DFT results

tetragonal Ga$_{3}$Ir(100) surface in #136, 13.0 Å film by DFT (r2SCAN) -> WF 4.8 eV